Simulation summary

a-InGaZnO₄ at a low density of 5.24 g/cm³, O atom (neighbours Ga at 1.81 Å (which has 3 O), Ga at 1.86 Å (4 O), Zn at 2.13 Å (4 O); 3.41 Å from the defect) at an O vacancy (charge +1; the missing O was bonded to 2 Ga and 1 Zn; nearest metals Ga at 1.8 Å, Ga at 1.8 Å, Zn at 2.1 Å, Zn at 2.9 Å and Zn at 3.6 Å) / HSE06 on r2SCAN geometries (remark: a learned potential made the glass; the structure isn't a minimum in HSE06; this form is never the stable one in HSE06) / atomic s spin population ρs in the PAW sphere 0.004 electrons / p spin population ρp inside the atom's PAW sphere 0.054 electrons
Yb-substituted polar orthorhombic Hf₀.₅Zr₀.₅O₂ with Yb on 12.5% of cation sites and 3.12% of the O sites vacant to compensate it, stress-free, one Hf₁₄Zr₁₄Yb₄O₆₂ SQS, monodomain, 1 = long axis, 3 = polarization direction with fluorite as the nonpolar reference / HSE06 hybrid DFT (remark: not checked against measurements) / stiffness coefficient C44 75 GPa / stiffness coefficient C55 58 GPa / stiffness coefficient C66 97 GPa
LaAg₂ (space group Imma), r²SCAN geometry, a < b < c setting / LAK / ρλ along the a axis at constant λ 13.5 ×10⁻¹⁶ Ω m² / ρ₀λ product along b (constant mean free path approximation) 16.9 ×10⁻¹⁶ Ω m² / ρ₀λ product along c (constant mean free path approximation) 15.5 ×10⁻¹⁶ Ω m² / ρλ (constant λ, from direction-averaged σ) 15.2 ×10⁻¹⁶ Ω m²
reaction TiHCpCl2* → TiCpCl2* + H* on Al-terminated γ-TiAl(110) / r2SCAN+rVV10//rev-vdW-DF2 (remark: this method puts whole depositions too far uphill; the energy of spin polarization is rev-vdW-DF2's; the slab's lower magnetic state isn't used) / surface reaction energy ΔE, each adsorbate in its own cell -0.26 eV
a-HfO₂, reaction Hf-O + HCl → Hf-Cl + H-O of one molecule with one Hf-O bond, for one 2.12 Å bond chosen as representative, with 6 O around the Hf under attack and 4 Hf around the leaving O, at 89°, 102° and 137° to the bond / r2SCAN on r2SCAN+rVV10 geometries (remark: the same calculation in r2SCAN+rVV10 missed its lab check on reaction energies; a learned potential made the glass; other bonds change too; the search is unsure in glasses with a metal; the molecule falls apart with no barrier) / energy of reaction from the separated gas molecule and glass, negative when energetically favored 2.05 eV
amorphous phase of In-Ga-Zn-O with 1:4:1 cation stoichiometry, O atom (bonded to 1 In and 2 Ga at 1.85 to 2.14 Å), quenched sample no. 1, free of defects / r2SCAN meta-GGA (remark: such values missed their lab check; a learned potential made the glass) / ¹⁷O NMR quadrupolar coupling parameter C_Q 5.81 MHz / quadrupole asymmetry parameter η 0.32
near-interface Ge dangling-bond defect backed by one Ge and two O in GeO₂ on Ge(001) (model 2), in the amorphous GeO₂, 1.2 Å away from interface 1 / HISS (remark: one site in one model; a metastable level in HSE06; the same calculation in HSE06 missed its lab check) / +1/0 trap level above the germanium valence band edge 0.75 eV / 0/-1 trap level above the germanium valence band edge 0.66 eV
Ru_2/InP(110) (clean surface), lowest-energy configuration found, surface reaction allowed / r2SCAN+rVV10 (remark: this method missed its lab check; an atom lies within the surface; may include a change of the surface itself; it reacts with the surface, and a lower structure may well be missing) / average adatom–adatom binding energy per atom of the cluster, isolated-adatom reference (positive = attractive) 0.97 eV
Si0.5Ge0.5(100)-(2×1), with one H on each dimer atom, then modified (added HF: 0.8 per nm²), recoil ejection of GeH2 from the surface, kick along the outward normal to the group GeH2 as a whole, which has 1 Ge-Si and 1 Ge-Ge bonds to the surface and whose Ge lies 1.38 Å below the highest atom, 1.22 nm² cell at 0 K, one trajectory after a recoil of 5.391 eV / r2SCAN molecular dynamics / perpendicular kinetic energy E⊥ of GeH₂ at 14.8 fs 4.54 eV / perpendicular kinetic energy E⊥ of GeH₂ at 29.8 fs 3.11 eV / perpendicular kinetic energy E⊥ of GeH₂ at 50.8 fs 1.51 eV / perpendicular kinetic energy E⊥ of GeH₂ at 85.3 fs 0.45 eV / perpendicular kinetic energy E⊥ of GeH₂ at 154.3 fs 0.09 eV / perpendicular kinetic energy E⊥ of GeH₂ at 289.3 fs 0.03 eV
Sn_6 cluster on graphene, adsorption only, no surface reaction / r2SCAN+rVV10 (remark: this method missed its lab check) / energy of the heaped or upright form less the flat-lying form -1.37 eV
ferroelectric LiNbO₃ (space group R3c), Sn replacing Li / HSE06 hybrid DFT (remark: this charge state isn't settled) / closest tin–oxygen distance, charge state +3 2.02 Å / off-center distance of the Sn dopant, charge state +3 0.04 Å / closest tin–oxygen distance, charge state +1 2.28 Å / off-center distance of the Sn dopant, charge state +1 0.30 Å
monoclinic ZrO₂ (space group P2₁/c), Mo replacing Zr, total magnetic moment 2 μB for q = 0 and 3 μB for q = -1 / r2SCAN meta-GGA (remark: from an extrapolated curve; such values missed their lab check) / structural relaxation energy of the q = -1 state from the atomic positions of the q = 0 state 1.19 eV / mean number of phonons emitted (Huang–Rhys factor) on relaxing in charge state -1 from the charge 0 geometry 34
diamond cubic Si (space group Fd-3m), interstitial C next to interstitial F, charge 0, spin 1/2, about Cs symmetry, nucleus: C with 3 Si at 1.79 to 1.87 Å, part of the defect and with the most spin / HSE06 hybrid DFT (remark: sensitive to the k-mesh) / isotropic ¹³C hyperfine coupling constant 59.2 MHz / ¹³C anisotropic hyperfine parameter b (A∥ = a + 2b) 51.2 MHz / net spin within the atom's Voronoi cell 0.586 electrons / s contribution to the site's PAW-sphere spin magnetisation 0.018 electrons / p contribution to the site's PAW-sphere spin magnetisation 0.290 electrons
Ir substituting for Ta in amorphous TaB₂, averaged over sites / RPBE on r2SCAN geometries (remark: not checked against measurements; a learned potential made the glass) / E_f of the substitutional defect relative to bulk Ir and bulk Ta 1.52 eV
pristine Mo(110), reaction Ru(tmm)(CO)3 → C7H5O3Ru* + H* (by C-H scission; Ru(tmm)(CO)3 = tricarbonyl(trimethylenemethane)ruthenium), A = 1.12 nm², P = 10 Pa / transition-state theory on r2SCAN+rVV10 (remark: this method missed its lab check on sticking probabilities; with estimated vibrations) / log kb (base 10, backward reaction, s⁻¹) at 250 °C 4.5 / log10 of the reactive uptake coefficient at 250 °C 0.0
quartz (SiO₂) (space group P3₂21), vacancy-vacancy pair (V_O–V_Si), charge -1, spin 1/2, about C1 symmetry, nucleus: Si with 4 O at 1.60 to 1.65 Å, 3.74 Å from the atom with the most spin / DD-PBE0 on HSE06 geometries / net spin within the atom's Voronoi cell 0.005 electrons
H interstitial in amorphous In-Ga-Zn-O (In:Ga:Zn = 2:3:1), structure 2, 174 atoms per cell, EF = EC, μ = ½E(H₂) / r2SCAN meta-GGA (remark: a learned potential made the glass; not checked against measurements; includes a lasting rearrangement of the glass) / E_form at the most stable site (OH beside 2 trapped e⁻, q = -1) 0.14 eV
amorphous In-Ga-Zn oxide (In:Ga:Zn = 3:1:1), In atom (neighbours O at 2.10, 2.12, 2.13, 2.20 and 2.23 Å; nearest metal Zn at 2.87 Å; 2.47 Å from the defect) at interstitial H (charge +1; as a hydroxyl; nearest metals In at 2.5 Å, Zn at 2.6 Å, In at 2.8 Å, In at 2.8 Å and Zn at 2.8 Å) / HSE06 ΔSCF on r2SCAN geometries (remark: not checked against measurements; a learned potential made the glass; includes a lasting rearrangement of the glass; without the cell's charged background, about 0.2 eV higher per unit of positive charge) / In 3d core-level binding energy shift relative to the In average in the defect-free film 0.27 eV
Al single atom + V_S(top) + V_S(bottom), nearest pair, in free-standing 1T-TiS₂ monolayer / HSE06+rVV10 on r2SCAN+rVV10 geometries (remark: the same calculation in r2SCAN+rVV10 missed its lab check; the empty opening is metastable) / binding energy at the most stable site, relative to the free atom (positive = bound) 3.25 eV / penetration transition-state energy vs. free atom -1.73 eV / energy at the global minimum site vs. adatom on the pristine sheet -0.20 eV / ΔETS for passing through the sheet (ref. adatom on pristine sheet) 1.32 eV
Ti–N bond scission by HCl(aq) in the Ti(OH)₃-NHTi(OH)₃ cluster model of an oxidized Ti nitride surface, extra explicit H2O: 3, etchant: 1 mol/L, preassociated, pathway: metal binds incoming ligand first / r2SCAN-D4/SMD//B3LYP-D4 (remark: this method missed its lab check; in ωB97M-V/SMD it lies below a neighboring minimum, so is no barrier from that side; includes the metal's uptake of water; the metal may hold too few waters; forms with a further bridge, which can be much lower, were left out) / relative Gibbs energy of TS1 (Ti-Cl formation, 25 °C, separated reactants taken as zero) -42.6 kJ/mol
the gas-phase reaction [Sc(SH)3]2 → 2 Sc(SH)3 / a collision-limit estimate on ωB97M(2)//PBE0-D3(BJ) (remark: not checked against measurements) / upper-limit estimate of log10(k∞ / s⁻¹) at T = 200 °C -5.6 / upper-limit estimate of log10(k∞ / s⁻¹) at T = 300 °C -1.0 / upper-limit estimate of log10(k∞ / s⁻¹) at T = 400 °C 2.1
a single Mn adatom on bare tetragonal W2N(001), of the β-Mo2N type / r2SCAN+rVV10 (remark: this method missed its lab check on barriers; the adatom is metastable, as it's lower once it enters or rearranges the surface; the slab's magnetism may be an artefact; the surface is metastable, as it has a lower form) / lowest hopping diffusion barrier 0.551 eV
D03 LaMg₃, geometry optimized at the r²SCAN level / GGA-PBEsol / Sharvin conductance per unit area through the (001) plane 0.436 ×10¹⁵ S/m² / Sharvin conductance per unit area through the (110) plane 0.448 ×10¹⁵ S/m² / Sharvin conductance per unit area through the (111) plane 0.447 ×10¹⁵ S/m²
one chromium atom on an unsupported hexagonal BN monolayer with a 21.8° tilt boundary of five- and seven-membered rings, with B-B bonds, deposited from above, final relaxed position / r2SCAN+rVV10 (remark: this method missed its lab check) / out-of-plane position relative to the sheet centre plane 2.45 Å
copper–barium neutral-atom pair in isolation, lowest potential curve found, separated-atom asymptote set to zero / scalar-relativistic LDA (remark: not checked against measurements) / V(r = 0.3 Å) 9619.3 eV / V(r = 0.35 Å) 6468.8 eV / V(r = 0.4 Å) 4531.4 eV / V(r = 0.45 Å) 3182.6 eV / V(r = 0.5 Å) 2274.6 eV / V(r = 0.6 Å) 1251.7 eV
the reaction CH3C(N)NH* → CH3C(N)N* + H* on Co(0001) / harmonic transition-state theory on rev-vdW-DF2 (remark: this method missed its lab check on barriers) / lg(k_fwd/s⁻¹) at 200 °C 2.6 / lg(k_fwd/s⁻¹) at 300 °C 4.4 / lg(k_fwd/s⁻¹) at 400 °C 5.7 / log10 of the site-normalized backward rate constant in s⁻¹ at unit coverages, 300 °C 3.4
cubic In₂O₃, V_In, indium site of S₆ point symmetry, charge q = -3, scattering from mobile carriers omitted / r2SCAN + T-matrix and Boltzmann transport (remark: this method missed its lab check on dopants that give free carriers; the defect's scattering is probably a little low; a lower structure may have been missed; this charge state may not be the stable one) / defect density required to reduce the lattice thermal conductivity by 10% at room temperature 1.9e+19 cm^-3 / defect density required to reduce the lattice thermal conductivity by 50% at room temperature 2.9e+20 cm^-3
Al (space group Fm3̄m), vacancy-mediated jump of one Ir solute atom into an adjacent vacant Al site, hop length 2.83 Å, hop vector (0, 0.5, 0.5) in units of the lattice vectors a, b, c / RPBE + a wind-force scattering model (remark: the same calculation in r2SCAN missed its lab check) / electron-wind coefficient K = Z*_wind ρ for current along the jump (negative for a push along the electron flow) -680 μΩ·cm
Al2Ti (space group Cmmm), Ti on Al's site, site of multiplicity 4 and symmetry m2m, with the a axis shorter than b / RPBE + dilute-defect thermodynamics with r2SCAN vibrations (remark: not checked against measurements) / log10 of the equilibrium defect concentration per lattice site at 400 °C in the stoichiometric crystal -9.0 / lg cd at thermal equilibrium, 400 °C, +0.2 at.% Al off stoichiometry, cd per lattice site -14.1 / lg cd at thermal equilibrium, 400 °C, +0.2 at.% Ti off stoichiometry, cd per lattice site -4.0
pristine Ru(0001), reaction [C4H7O]* + Ru(EtCp)(dmpd) → dmpd* + [C4H7O]Ru(EtCp)* (Ru(EtCp)(dmpd) = (2,4-dimethylpentadienyl)(ethylcyclopentadienyl)ruthenium) at a full inhibitor layer of butanal (bound by butanal → C4H7O* + ½ H2; 3.8 per nm²), A = 1.57 nm², P = 10 Pa / transition-state theory on optB88-vdW//r2SCAN+rVV10 (remark: not checked against measurements; from a constrained structure, not a true saddle; with estimated vibrations) / log10(k/s⁻¹) from the adsorbed state at 250 °C -36.2
bare Cu(111) versus methylated amorphous SiO2 (a model of SiOCH), with 2.8 Si-CH3 and 1.4 OH per nm², initial uptake of RuO4 after the inhibitor 1-hexyne (100 Pa; a full layer wherever it stays), precursor at 10 Pa / transition-state theory on rev-vdW-DF2//r2SCAN+rVV10 (no better than guessing on published processes) (remark: this method missed its lab check on sticking probabilities; first steps on ideal surfaces, not a film's selectivity; one patch of a glass that a learned potential made; the slab may have a lower form; this approach missed its lab check on selectivity; uptake on Cu(111) is rough; uptake on SiOCH may be too low) / log10 of the relative uptake rate on Cu(111) versus SiOCH at 150 °C 13.8 / log10 of the relative uptake rate on Cu(111) versus SiOCH at 250 °C 4.6
one Pt atom on free-standing monolayer 1H-MoS2 with a vacancy of one Mo and three of its S neighbours (cut from the upper face), where it lands from above, in a periodic sheet of 77 atoms / r2SCAN+rVV10 / energy of the highest occupied state referenced to the atom-side vacuum level -5.74 eV / bottom empty electronic level, measured from the vacuum level on the side where the atom sits -5.10 eV